Computed values

Li2BaGeO4 (I-42m) | DFT-LDA | average electron effective mass 0.46 mₑ
Al2Te2S3 (C2/m) | rev-vdW-DF2 | average electron effective mass 0.53 mₑ
C9H4Cl3IO (P-1), external pressure of 1.5 GPa | r2SCAN+D3(BJ)-ATM (remark: doubtful) | average electron effective mass 2.34 mₑ
Ca4BiTe2Br (P2) | DFT (PBEsol) (remark: doubtful) | average electron effective mass 0.33 mₑ
NaB6C (Amm2) | rMGGAC | average electron effective mass 0.35 mₑ
SrAlGeH (P3m1), -1% biaxial strain in the (10-10) plane | DFT (r2SCAN) | average electron effective mass 0.27 mₑ
wurtzite ZnTe | N12 | average electron effective mass 0.09 mₑ [observed: ZnTe (F-43m): electron mass = 0.12 m_e (weighted average over directions)]
CBr3F (Pnma) | r2SCAN+D3(BJ) (remark: doubtful) | average electron effective mass 1.50 mₑ
LiNbO3-type ZnGeO3, external pressure of 1.5 GPa | DFT (PBEsol) | average electron effective mass 0.22 mₑ
CTe2 (P42/mnm) | DFT-LDA | average electron effective mass 0.68 mₑ
Na2MnF4 (Fmmm) | DFT-LDA | average electron effective mass 0.56 mₑ
Cu6SnMoS8 (F-43m) | SG4 | average electron effective mass 0.18 mₑ
BaTa2S6 (C2/m) | mTASK | average electron effective mass 0.75 mₑ
KAlO2 (Pbca), -1.6% biaxial strain in the (001) plane | hybrid DFT (HSE06) | average electron effective mass 0.43 mₑ
Sc5AgS8 (F-43m) | SCAN+rVV10 | average electron effective mass 0.66 mₑ
AgAlClBr3 (P1) | SCAN+rVV10 | average electron effective mass 0.40 mₑ